Computed values

r2SCAN+rVV10 with HSE06 band edges run on trigonal ZrS2(0001) covered by cubic RbCl(110), fit 2 finished: valence offset (film less substrate) = -0.344 eV, conduction offset (film less substrate) = 4.28 eV
r2SCAN+rVV10 with HSE06 band edges run on tetragonal AgInTe2(001) covered by cubic NaI(100), fit 2 finished: valence offset (film less substrate) = -0.554 eV, conduction offset (film less substrate) = 3.12 eV
r2SCAN+rVV10 with HSE06 band edges run on orthorhombic SrBi2Ta2O9(100) covered by cubic TlBr(100) finished: valence offset (film less substrate) = 2.74 eV, conduction offset (film less substrate) = 0.853 eV
r2SCAN+rVV10 with HSE06 band edges run on cubic BaO(100) covered by monoclinic Ta2O5(110) finished: valence offset (film less substrate) = -0.921 eV, conduction offset (film less substrate) = 0.539 eV
r2SCAN+rVV10 with HSE06 band edges run on cubic GaP(100) covered by orthorhombic CuSbS2(001) finished: valence offset (film less substrate) = -0.529 eV, conduction offset (film less substrate) = -1.10 eV
r2SCAN+rVV10 with HSE06 band edges run on cubic SrCl2(111) covered by cubic Mg2Si(111) finished: valence offset (film less substrate) = 5.59 eV, conduction offset (film less substrate) = -0.515 eV
r2SCAN+rVV10 with HSE06 band edges run on cubic Si(110) covered by tetragonal Si3Ge(112) [diamond structure (110)] finished: valence offset (film less substrate) = 0.282 eV, conduction offset (film less substrate) = -0.00888 eV [experimental value: the interface of Si with Si0.75Ge0.25: conduction band offset 20 meV (Si0.75Ge0.25's edge is the higher, film, SiGe compressively strained on unstrained Si, type II, heavily doped, uncertainty at least 60 meV, X-ray photoelectron spectroscopy); the interface of Si0.75Ge0.25 with Si: valence band offset 0.13 eV (Si0.75Ge0.25's edge is the higher)]
r2SCAN+rVV10 with HSE06 band edges run on rhombohedral Bi2Te2S(0001) covered by monoclinic ZrS3(001) finished: valence offset (film less substrate) = -1.36 eV, conduction offset (film less substrate) = 0.370 eV
r2SCAN+rVV10 with HSE06 band edges run on orthorhombic FeAs2(010) covered by orthorhombic MgSiN2(010) finished: valence offset (film less substrate) = -1.61 eV, conduction offset (film less substrate) = 2.65 eV
r2SCAN+rVV10 with HSE06 band edges run on rhombohedral Bi2Te3(0001) covered by tetragonal Bi2O2Se(103), fit 2 finished: valence offset (film less substrate) = -0.0644 eV, conduction offset (film less substrate) = 0.622 eV
r2SCAN+rVV10 with HSE06 band edges run on I-42d AgAlTe2(101) on Cmcm CaSO4(100) finished: valence offset (film less substrate) = 3.83 eV, conduction offset (film less substrate) = -2.42 eV
r2SCAN+rVV10 with HSE06 band edges run on Ibam SiSe2(010) on P63/mmc MoTe2(0001) finished: valence offset (film less substrate) = -1.22 eV, conduction offset (film less substrate) = 0.232 eV
r2SCAN+rVV10 with HSE06 band edges run on tetragonal CuInS2(101) covered by tetragonal InGaP2(100) [zincblende (110)], fit 3 finished: valence offset (film less substrate) = 0.0661 eV, conduction offset (film less substrate) = 0.658 eV